Calculated properties

[RPBE on rescaled r2SCAN geometries] PtAl (space group P213) (remark: not checked against measurements): area-normalized bulk ballistic conductance G_bal/A along [100] at 300 K = 0.232 ×10¹⁵ S/m²
[LAK on r2SCAN geometries] underdense amorphous InGaZnO4 of density 5.53 g/cm³, O atom (bonded to 1 In, 1 Ga and 2 Zn; to 1 In and 3 Zn without the defect; 3.68 Å from the defect) at an O vacancy holding one H (charge -1; as H on metal; the missing O was bonded to 1 Ga and 2 Zn; nearest metals Ga at 1.6 Å, Zn at 2.4 Å, Zn at 2.8 Å, Zn at 3.3 Å and Ga at 3.3 Å) (remark: such values missed their lab check; a learned potential made the glass; metals trap two of the electrons, and in HSE06 such forms are almost never as stable as charge +1): ¹⁷O NMR quadrupolar coupling parameter C_Q = -1.66 MHz
[LC-ωPBE-D3(BJ)/SMD//B3LYP-D4 with no outer waters and a literature proton hydration energy] formation of [Si(C3H2O4)(OH)4]²⁻ and H⁺ from [Si(C3H2O4)(OH)3]⁻ and H2O in water, ligand, in any protonation state: malonate (remark: the same calculation in ωB97M-V/SMD missed its lab check; the method's mean absolute error on like measurements is 4.1 log units): negative base-10 logarithm of the acid dissociation constant at 25 °C = 11.3
[ωB97M-V//ωB97X-D3(BJ)] gaseous BF3, name: boron trifluoride (remark: unsure, as CCSD(T) disagrees): IP_vert = 15.53 eV